According to vdW-DF2, TiNiPd2 (P4/mmm) has an atomic volume of 15.2 Å3/atom.

According to HSE, Hf2PdSi2 (Immm) (at p = 1.5 GPa) has a theoretical band-gap energy of 0.00 eV.

At the LDA level, InSbO3 (R3m) (remark: without LO-TO splitting) shows a highest optical phonon frequency at Γ of 673 cm^-1.

According to HSE, MgHfPd2 (Fm-3m) has an atomic volume of 17.1 Å3/atom.

At the r²SCAN level, BaMgGa (P4/nmm) (on the lattice of BaMgSi) shows an average nearest-neighbour interatomic distance of 3.034 Å and an average Ga-site bond length (4 nearest neighbors) of 2.814 Å.

At the vdW-DF level, RuPtGaAl (F-43m) shows a formation enthalpy of -0.57 eV/atom.

At the GGA-PBEsol level, InBiSe4 (P2/c) (remark: without LO-TO splitting) shows a highest optical phonon frequency at Γ of 255 cm^-1.

According to PET-OMAD-S (machine-learned potential), VTa2B2 (P4/mbm) has an elastic stiffness coefficient c44 of 192.3 GPa, a polycrystalline Poisson's ratio ν (Hill average) of 0.221, an aggregate compressional wave velocity VP of 6.170 km s⁻¹, a transverse sound velocity vt of the polycrystalline aggregate of 3.692 km s⁻¹ and a Debye temperature ΘD from the average sound velocity of 540.0 K.